The (10-10) surface of hexagonal Hf2AlB6 (No. 191) (thickness t = 9.2 Å) was studied in r2SCAN+SOC (remark: doubtful: it includes the strain energy of another functional's geometry), where its surface energy equals 3.36 J/m2.
Within PET-OMat-S (machine-learned potential), the (11-20) surface of trigonal SrLaPt2As2 (No. 164) (thickness t = 4.3 Å) is found to have a surface energy of 0.83 J/m2.
Within MS-B86bl, the (100) surface of tetragonal BaIrRhB2 (No. 119) (thickness t = 7.8 Å) (remark: doubtful: it includes the strain energy of another functional's geometry) is found to have a surface energy of 1.48 J/m2.
The (11-20) surface of rhombohedral TaVMoC2 (No. 160) (thickness t = 6.0 Å) was studied in optB88-vdW (remark: doubtful: it includes the strain energy of another functional's geometry), where its surface energy equals 3.29 J/m2.
Within LDA, the (11-20) surface of trigonal Ba2H3I (No. 164) (thickness t = 11.1 Å) (remark: doubtful: it includes the strain energy of another functional's geometry) is found to have a surface energy of 0.52 J/m2.
The (100) surface of MnFeCoNi (I-4m2) (5.2 Å film) was studied in r²SCAN (remark: doubtful: it includes the strain energy of another functional's geometry), where its surface energy equals 1.63 J/m2.
The (11-20) surface of hexagonal LiCaSn (No. 187) (thickness t = 9.7 Å) was studied in GGA-PBEsol, where its surface energy equals 0.81 J/m2.
Within SevenNet-0 (machine-learned potential), the (11-20) surface of rhombohedral Ru2RhCoAl4 (No. 160) (thickness t = 10.4 Å) is found to have a surface energy of 2.21 J/m2.
Within r²SCAN, the (110) surface of Y4HfN5 (I4/m) (16.0 Å film) is found to have a surface energy of 1.86 J/m2.
The (100) surface of tetragonal ReGa3 (No. 136) (thickness t = 9.7 Å) was studied in SevenNet-l3i5 (machine-learned potential), where its surface energy equals 1.36 J/m2.
The (11-20) surface of hexagonal calcium nitride chloride (No. 194) (thickness t = 7.2 Å) was studied in MACE-MPA-0 (machine-learned potential), where its surface energy equals 0.84 J/m2.
Within r²SCAN, the (100) surface of V7Mo2 (C2/m) (4.5 Å film) is found to have a surface energy of 3.00 J/m2.